First-principles data

- Ba1 Mg1 O7 Si2 Sr1 (space group P21, No. 4): r²SCAN electron density of states mass 0.47 m_e, effective density of conduction states at 300 K 8e+18 per cm³, distance to the next conduction band 1.05 eV, hole mass 6.3 m_e, hole density of states mass 9.9 m_e, effective density of valence states at 300 K 7.8e+20 per cm³
- RbTl2Br3 (space group Immm): HSE06 calculated least direct gap 3.66 eV, calculated band gap with spin-orbit coupling 3.36 eV, calculated least direct gap with spin-orbit coupling 3.36 eV